Computed values

| compound | system | functional | remark | result |
|---|---|---|---|---|
| the reaction Si3H8* → SiH3SiH2SiH2* + H* on Co/Si-terminated CoSi(100) precovered with 3.4 CO per nm² | 1.17 nm² cell | RPBE//rev-vdW-DF2 | not checked against measurements; it may split as it lands; an adsorbate has partly split | reaction energy (each species adsorbed separately) -0.58 eV |
| β-Si3N4(0001) slab capped with 6.0 NH2/nm² and 6.0 NH/nm² | etch step (*N)2(*NH)Si(CH3) + HF(g) + H2O(g) → (*N)2SiF(CH3)···*NH2 + H2O(g) (HF adding across the Si-N back bond (to *NH), with H2O as the proton's relay), in-plane cell area of 1.50 nm² | rev-vdW-DF2//r²SCAN+rVV10 | not checked against measurements | reaction energy (from the separated reactants to the separated products) 0.61 eV; reaction energy (from the separated reactants to the separated products, at the best site found) 0.42 eV; reaction energy (from the separated reactants to the adsorbed products, before desorption) -0.06 eV |